Simulation summary

Calculations on ZrWC (space group P42/mcm, tetragonal) with PBEsol yield a density of states within about 0.4 eV of the Fermi level of 0.468 states/eV per atom and an energy relative to the Ima2 order of 18.77 meV/atom.
Calculations on PtP2SnSe6 (space group C2) (+1% uniaxial strain along [001], other dimensions held) with PBE yield a mean electron effective mass of 0.55 m_e.
With PBEsol, we obtain for CsAgO (space group I4/mmm) (+1.5% uniaxial strain along [100]) an energy relative to the unstrained cell of 0.514 meV/atom and a uniaxial stress, positive in tension of 0.469 GPa.
With PET-MAD-S 1.6 (machine-learned potential), we obtain for TlGa3AlP5 (space group R3m, rhombohedral) an elastic constant C44 of 36.65 GPa, a Poisson's ratio (Hill average) of 0.262, a longitudinal speed of sound in a polycrystal of 5.335 km/s, a transverse speed of sound in a polycrystal of 3.030 km/s and an elastic Debye temperature of 359.8 K.
Calculations on ReNiP (space group P-62m, hexagonal) with PET-OMat-S (machine-learned potential) yield a lowest optical phonon at the zone centre (negative if imaginary) of 96.44 cm⁻¹.
Calculations on FeNiTi2O6 (space group R3, rhombohedral) with PBE yield a volume of 10.4 Å³/atom.
When AlN (P63mc) is measured, the bulk modulus is 210 GPa (wurtzite, derived from measured elastic constants). Calculations on wurtzite aluminum nitride with PBE yield a bulk modulus of 192 GPa.
With r2SCAN+rVV10, we obtain for ordered In0.5Al0.5P (space group P-4m2, tetragonal) (+0.5% uniaxial strain parallel to [001]) an energy relative to the unstrained cell of 0.133 meV/atom and a uniaxial stress, positive in tension of 0.366 GPa.
With PBEsol, we obtain for Co2NiSi6 (space group P-3m1) a formation energy of -0.57 eV/atom.
With PBEsol+U, we obtain for PdCoOTe (space group R3m, rhombohedral) (lattice fixed to that of PdCoOSe) a calculated band gap of 0.00 eV.
Calculations on As2PBr (space group P3m1, trigonal) with PBE+D3(BJ) yield a formation energy of -0.04 eV/atom.
Calculations on ordered Sc0.5Al0.5N (space group P3m1, trigonal) (+1.5% uniaxial strain parallel to [0001]) with SevenNet-l3i5+D3(BJ) (machine-learned potential) yield a volume of 12.4 Å³/atom.